Calculated properties

DFT (r2SCAN) predicts that a Ga atom (bonded to 5 O; to 4 O without the defect; 2.44 Å from the defect) at interstitial H (charge +1; as a hydroxyl; nearest metals Ga at 2.4 Å, In at 2.7 Å, Ga at 2.8 Å, Zn at 2.9 Å and In at 3.5 Å) in amorphous InGaZnO4 of low density (5.53 g/cm³) (remark: such values missed their lab check; a learned potential made the glass) has a C_Q(⁷¹Ga) of 32.5 MHz and an asymmetry parameter η of the electric field gradient tensor of 0.54.